Compound & Space group & Method & Magnetization M [Bohr magnetons per atom] \\
\hline
SrCrAsO$_{6}$ & P312, No. 149 & r²SCAN+U & 0.11 \\